Calculated properties

We ran r²SCAN-D4//ωB97X-D3(BJ) on gaseous TiCpF (name: (cyclopentadienyl)fluorotitanium) (remark: the singlet is spin-contaminated, so the true gap is probably about twice this) and found that its E(singlet) − E(triplet) is 0.30 eV.
We ran ωB97M-V//ωB97X-D3(BJ) on gaseous Sn(allyl)⁻ (triplet, rearranged, anion of: (allyl)tin) and found that its E(singlet) − E(triplet) is 0.26 eV.
We ran r²SCAN-D4//ωB97X-D3(BJ) on gaseous Ti(OMe)2 (name: dimethoxotitanium) (remark: the singlet is spin-contaminated, so the true gap is probably about twice this) and found that its E(singlet) − E(triplet) is 0.42 eV.
When gaseous CrOCl⁺ (triplet, cation of: chlorooxochromium) is calculated with B2GP-PLYP-D3(BJ)//ωB97X-D3(BJ) (remark: the singlet is spin-contaminated, so the true gap is probably about twice this; a ground state's spin is unsure; spin-contaminated), the E(singlet) − E(triplet) is -0.48 eV.
We ran B2GP-PLYP-D3(BJ)//ωB97X-D3(BJ) on gaseous CrO2Cl⁻ (triplet, anion of: chlorodioxochromium) (remark: the singlet is spin-contaminated, so the true gap is probably about twice this) and found that its E(singlet) − E(triplet) is 0.30 eV.
We ran B2GP-PLYP-D3(BJ)//ωB97X-D3(BJ) on gaseous Mo(OH)3⁺ (triplet, cation of: trihydroxomolybdenum) (remark: a ground state's spin is unsure) and found that its E(singlet) − E(triplet) is 0.12 eV.
When gaseous Ni(OH)(acac) (name: (acetylacetonato)(hydroxo)nickel) is calculated with r²SCAN-D4//ωB97X-D3(BJ) (remark: the singlet is spin-contaminated, so the true gap may differ much), the E(singlet) − E(triplet) is 0.33 eV.
We ran B2GP-PLYP-D3(BJ)//ωB97X-D3(BJ) on gaseous HO2⁺ (triplet, cation of: hydroperoxyl radical) (remark: the singlet is spin-contaminated, so the true gap may differ much) and found that its E(singlet) − E(triplet) is 0.27 eV.
When gaseous Ta(NH2)2⁺ (triplet, cation of: diamidotantalum) is calculated with B2GP-PLYP-D3(BJ)//ωB97X-D3(BJ) (remark: the singlet is spin-contaminated, so the true gap may differ much; a ground state's spin is unsure), the E(singlet) − E(triplet) is 0.07 eV.
When gaseous Si(OH)⁻ (triplet, anion of: hydroxosilicon) is calculated with B2GP-PLYP-D3(BJ)//ωB97X-D3(BJ) (remark: the singlet is spin-contaminated, so the true gap is probably about twice this), the E(singlet) − E(triplet) is 0.17 eV.
When gaseous MoClBr3 (name: tribromochloromolybdenum) is calculated with B2GP-PLYP-D3(BJ)//ωB97X-D3(BJ) (remark: the singlet is spin-contaminated, so the true gap is probably about twice this), the E(singlet) − E(triplet) is 0.34 eV.
When gaseous Nb(NH2)3 (name: triamidoniobium) is calculated with ωB97M-V//ωB97X-D3(BJ) (remark: the singlet is spin-contaminated, so the true gap may differ much), the E(singlet) − E(triplet) is 0.17 eV.
We ran ωB97M-V//ωB97X-D3(BJ) on gaseous Si(OEt)⁻ (triplet, anion of: ethoxosilicon) (remark: the singlet is spin-contaminated, so the true gap is probably about twice this) and found that its E(singlet) − E(triplet) is 0.19 eV.
We ran ωB97M-V//ωB97X-D3(BJ) on gaseous NFCl⁻ (triplet, in loosely held pieces, anion of: chlorofluoronitrogen) (remark: a ground state's spin is unsure) and found that its E(singlet) − E(triplet) is 0.09 eV.
We ran PBE0-D3(BJ)//ωB97X-D3(BJ) on gaseous Ti(OEt)⁻ (triplet, anion of: ethoxotitanium) (remark: the singlet is spin-contaminated, so the true gap is probably about twice this) and found that its E(singlet) − E(triplet) is 0.38 eV.
When gaseous Ge(OH)⁻ (triplet, anion of: hydroxogermanium) is calculated with B2GP-PLYP-D3(BJ)//ωB97X-D3(BJ) (remark: the singlet is spin-contaminated, so the true gap is probably about twice this), the E(singlet) − E(triplet) is 0.20 eV.